PBEsol predicts that Al3Sc (Pm-3m) (L1_2, strain applied along the (110) plane normal, no lateral relaxation) has a tensile Cauchy stress σ at a strain of 18% of 13.3 GPa and a tensile Cauchy stress σ at a strain of 21% of 13.9 GPa. PBEsol gives an ordered alloy with Ti substituting for 1 of 16 Mo atoms in Mo (Im-3m) (Mo15Ti (Pm-3m), neutral cell, [100] uniaxial tension with lateral and shear stresses relaxed) a tensile Cauchy stress σ at a strain of 13.8% of 30.3 GPa, a tensile Cauchy stress σ at a strain of 15% of 30.2 GPa, a tensile Cauchy stress σ at a strain of 16.2% of 29.3 GPa and a tensile Cauchy stress σ at a strain of 17.5% of 27.6 GPa. PBEsol predicts that Co (Fm-3m) (tensile axis ∥ [100], all other σij = 0) (remark: past the first instability in PBEsol) has a tensile Cauchy stress σ at a strain of 30% of 40.1 GPa, a tensile Cauchy stress σ at a strain of 32.5% of 40.6 GPa, a tensile Cauchy stress σ at a strain of 35% of 41.0 GPa, a tensile Cauchy stress σ at a strain of 37.5% of 41.0 GPa, a tensile Cauchy stress σ at a strain of 40% of 40.9 GPa and a tensile Cauchy stress σ at a strain of 42.5% of 40.8 GPa.